Q: What does r²SCAN give for Ca3BiO6 (No. 148)?
A: The magnetization M is 0.10 μB per atom.